DFT results

Calculations on the (111) ISF in Cd1 S1 (F-43m, #216) with PBEsol on r2SCAN geometries yield an electron potential-energy step across the fault, towards the cation face of 0.066 eV. With DFT (r2SCAN), we obtain for an O vacancy in amorphous In-Ga-Zn oxide (In:Ga:Zn = 5:1:6) (162-atom sample no. 5, Fermi level at the conduction band minimum, against ½O2) (remark: a learned potential made the glass; not checked against measurements) an E_f + E_m (lowest formation energy, long-range migration barrier), q = +2 of 2.91 eV. With r2SCAN+rVV10//rev-vdW-DF2, we obtain for Ru(10-11) carrying a 1,3-cyclohexadiene adlayer (0.93 nm² cell, chd: 1,3-cyclohexadiene) (remark: not checked against measurements) an average adsorption energy per adsorbate at a coverage of 2.2 nm⁻² (negative if bound) of -2.83 eV and an average adsorption energy per adsorbate at a coverage of 3.2 nm⁻² (negative if bound) of -2.53 eV. With r2SCAN+rVV10, we obtain for anatase TiO2:Ce (1 Ce_Ti per 8 f.u.) (stress-free, space group Cmm2, the ideal anatase cell's axes a ≤ b) (remark: not checked against measurements; functionals give different space groups) a lattice parameter a of 3.769 angstrom, a cell parameter along the b axis of 3.848 angstrom, a lattice parameter c of 10.085 angstrom and a unit-cell volume per formula unit (V/Z) of 36.56 Å³. Calculations on the reaction O-SiHCl2* + H2O → O-SiHCl(OH)* + HCl (co-reactant's ligand exchange; following O-H* + SiHCl3 → O-SiHCl2* + HCl; the grafted Si is bonded to one O of the surface) on amorphous SiO2 with a surface OH concentration of 4.1 per nm² (in-plane supercell area 1.45 nm²) with rev-vdW-DF2//r2SCAN+rVV10 (remark: r2SCAN+rVV10 missed its lab check on barriers; one patch of a glass that a learned potential made) yield a barrier height referenced to the adsorbed state of 0.59 eV, a relative energy of the transition state (zero = separated reactants) of 0.07 eV, an E_a,rev (from adsorbed products) of 0.67 eV and an overall activation energy, largest rise from any state to a later one, with desorption included of 0.59 eV. Calculations on F⁻-induced Si–O bond scission in Si(CH3)(OH)2–OSi(OH)3 (low-k SiCOH cluster model) in aqueous solution (extra explicit waters: 3, etchant: 1 M, mechanism: associative) with r2SCAN-D4/SMD//B3LYP-D4 (remark: this method missed its lab check; the change with temperature is unreliable) yield a log₁₀(k_TST/s⁻¹) per bond (80 °C, [etchant] = 1 M) of 3.0. With CCSD(T)//ωB97X-D3(BJ), we obtain for the gas-phase bond fission of FeF2(CO) yielding FeF(CO) + F (remark: not checked against measurements) a bond strength (BDE, 0 K) of 5.01 eV. With r2SCAN with semicore states, we obtain for an O atom (bonded to 2 In and 2 Ga at 1.96 to 2.34 Å) in InGaZnO4 in the amorphous phase (quenched sample no. 5, free of defects) (remark: such values missed their lab check; a learned potential made the glass) a nuclear quadrupole coupling constant C_Q of ¹⁷O of 2.72 MHz. Calculations on the Ti-C pair (Ti on Mo's site and interstitial C) in Mo (Im-3m) (108-site supercell, 2.19 Å apart, sharing 4 host neighbours, C beside 5 Mo) with DFT (r2SCAN) yield a minimum C-Mo distance of 1.94 angstrom. With ωB97X-D3(BJ), we obtain for the gas-phase formation of SiF3N(CH3)2 and SiH3F from SiF4 and SiH3N(CH3)2 via ligand exchange a bond length r(Si–F) (reactant 1, reacting bond) of 1.57 angstrom, a Mayer bond order (MBO) of the reactive Si–F bond in the first reactant of 1.20, a Hirshfeld charge of Si in the first reactant of 0.69 e, a second reactant's reacting Si–N bond length of 1.72 angstrom, a Mayer bond order in reactant 2 of the Si–N bond involved in the reaction of 1.11 and a Hirshfeld partial charge on the Si atom of the second reactant of 0.34 e. Calculations on the Be + Cd system (two neutral atoms in free space) (lowest state found, positive when the dipole vector (− to +) points toward Cd) with scalar-relativistic r2SCAN yield a dipole moment with the atoms 1.5 Å apart of 0.87 D, a dipole moment with the atoms 1.6 Å apart of 0.92 D, a dipole moment with the atoms 1.8 Å apart of 1.00 D, a dipole moment with the atoms 2 Å apart of 0.47 D, a dipole moment with the atoms 2.2 Å apart of 0.44 D and a dipole moment with the atoms 2.4 Å apart of 0.45 D. Calculations on 3R-Ta2CS2 (relaxed using the r2SCAN functional) with r2SCAN + spin-orbit coupling (remark: without dispersion, so weakly bound layers or chains may lie too far apart) yield an areal ballistic conductance for transport normal to the (0001) plane of 0.0899 ×10¹⁵ S/m², an areal ballistic conductance for transport normal to the (10-10) plane of 0.469 ×10¹⁵ S/m², an areal ballistic conductance for transport normal to the (11-20) plane of 0.473 ×10¹⁵ S/m² and an areal ballistic conductance for transport normal to the (10-11) plane of 0.468 ×10¹⁵ S/m². Calculations on Ru on Ta's site in amorphous Ta36Si14N50 (mean over sites) with PBEsol on r2SCAN geometries (remark: not checked against measurements; a learned potential made the glass; only 1 site gave a value; sites were chosen for an easy hop of the host's atom) yield a jump barrier into an adjacent tantalum vacancy of 1.30 eV. With a collision-limit estimate on CCSD(T)//PBE0-D3(BJ), we obtain for the gas-phase reaction [Al(NCO)3]2 → 2 Al(NCO)3 (remark: not checked against measurements) an upper-limit estimate of log10(k_∞ / s⁻¹) at T = 200 °C of -2.0, an upper-limit estimate of log10(k_∞ / s⁻¹) at T = 300 °C of 1.8 and an upper-limit estimate of log10(k_∞ / s⁻¹) at T = 400 °C of 4.5. With DFT (PBEsol), we obtain for the Σ11 (441)/(-2-25)[1-10] asymmetric tilt grain boundary in rock-salt TiN (remark: not checked against measurements) an ideal work of separation of 3.40 J m-2. With r2SCAN-D4//ωB97X-D3(BJ), we obtain for the gas-phase DEA pathway from SbBr2(NH2) to the fragment anion NH2⁻ and its neutral counterpart SbBr2 (remark: not checked against measurements) a thermodynamic threshold energy at 0 K of 2.09 eV.